Computed values

Ca₂LaMg₂Ge₂O₈(AsO₄) (I4₁/acd); r²SCAN; crystallographic density D_x: 4.63 g/cc; energy relative to competing phases: 1 meV atom⁻¹; cohesion energy: 5.47 eV per atom
NbSe3Br (C2/m); r²SCAN+rVV10; crystallographic density D_x: 5.09 g/cc; energy relative to competing phases: 52 meV atom⁻¹; cohesion energy: 4.00 eV per atom
ordered InTe₀.₅Se₂.₅ (R3m); r²SCAN+rVV10; crystallographic density D_x: 5.68 g/cc; energy relative to competing phases: 11 meV atom⁻¹; cohesion energy: 3.08 eV per atom
PbO (Pnma); r²SCAN+rVV10; crystallographic density D_x: 9.87 g/cc; energy relative to competing phases: 35 meV atom⁻¹; cohesion energy: 4.21 eV per atom [expt.: PbO (phase not stated): density 9.6 g/cm³, cohesive energy 662 kJ/mol (heats of formation)]
ZrAl₂Si (I4/mmm); r²SCAN; crystallographic density D_x: 4.32 g/cc; energy relative to competing phases: 43 meV atom⁻¹; cohesion energy: 4.86 eV per atom; electronic DOS g(E_F): 0.41 per eV per atom
CuAu₅In (P2₁/m); r²SCAN; crystallographic density D_x: 16.03 g/cc; energy relative to competing phases: 26 meV atom⁻¹; cohesion energy: 3.39 eV per atom; electronic DOS g(E_F): 0.27 per eV per atom
Ta₈Ni₁₅Pt₈ (P4̄m2), spin-paired calculation; r²SCAN; crystallographic density D_x: 15.30 g/cc; cohesion energy: 6.28 eV per atom; electronic DOS g(E_F): 0.451 per eV per atom
Nb3Cu2Pb2 (I4/mmm); r²SCAN; crystallographic density D_x: 9.72 g/cc; energy relative to competing phases: 109 meV atom⁻¹; cohesion energy: 4.58 eV per atom; electronic DOS g(E_F): 0.60 per eV per atom
Au2Ta12N11 (R-3m); r²SCAN; crystallographic density D_x: 15.62 g/cc; energy relative to competing phases: 41 meV atom⁻¹; cohesion energy: 7.37 eV per atom; electronic DOS g(E_F): 0.07 per eV per atom
LiAgAu₂Ti₂O₆ (C2/m); r²SCAN; crystallographic density D_x: 7.95 g/cc; energy relative to competing phases: -2 meV atom⁻¹; cohesion energy: 5.17 eV per atom
Ag₃TaO₄ (C2/c); r²SCAN; crystallographic density D_x: 7.92 g/cc; energy relative to competing phases: 22 meV atom⁻¹; cohesion energy: 4.92 eV per atom
Ni₈CoGe₇Te₈O₄₈ (P312); r²SCAN+U; crystallographic density D_x: 6.18 g/cc; energy relative to competing phases: 23 meV atom⁻¹
La₂NdCuAl₂O₉ (P3̄c1); r²SCAN; crystallographic density D_x: 6.84 g/cc; energy relative to competing phases: 37 meV atom⁻¹
ZrNbFe₃Rh (P6̄m2); r²SCAN; crystallographic density D_x: 8.53 g/cc; cohesion energy: 5.47 eV per atom; electronic DOS g(E_F): 0.643 per eV per atom
CuSbAs₂ (I4̄2d); r²SCAN+rVV10; crystallographic density D_x: 5.83 g/cc; energy relative to competing phases: 65 meV atom⁻¹; cohesion energy: 3.20 eV per atom; electronic DOS g(E_F): 0.09 per eV per atom
Cs₃TlLa₄Ta₄WO₂₁ (Pm); PBEsol; crystallographic density D_x: 6.53 g/cc; energy relative to competing phases: 73 meV atom⁻¹